Calculated properties

## Cs2CaCl4 (I4/mmm)
r2SCAN meta-GGA results
formation energy per atom: -2.53 eV/atom

## ordered Hf0.5Zr0.5N (P6_3/mmc)
DFT (PBEsol) results
formation energy per atom: -1.94 eV/atom

## Cu2Sc (P6/mmm)
r2SCAN meta-GGA results
formation energy per atom: -0.20 eV/atom

## Ag4SSeTe4Ti2 (Cm)
PET-MAD-S 1.6 (machine-learned potential) results
formation energy per atom: -0.50 eV/atom